First-principles data

Q: What does GGA-PBE give for a sheet of FeClBr?
A: The net spin moment is 1.33 Bohr magnetons per atom.

Q: What does r2SCAN meta-GGA give for Cu₃Si₄O₁₂ (space group Im-3, #204)?
A: The net spin moment is 0.05 Bohr magnetons per atom.